Simulation summary

We ran DFT (PBEsol) on KNCO (R3m) and found that its CBM effective mass is 0.67 m_e.
We ran DFT (r2SCAN) on Bi3Sr4Li4Sb (I4mm) ([100] axis strained uniaxially by +0.75%) (remark: doubtful) and found that its CBM effective mass is 0.53 m_e.
We ran HSE06+D3 on SbICl6 (P-421m) and found that its CBM effective mass is 2.40 m_e.
When Hf2ZrMoO8 (P-42m) is calculated with LAK (remark: doubtful), the CBM effective mass is 1.01 m_e.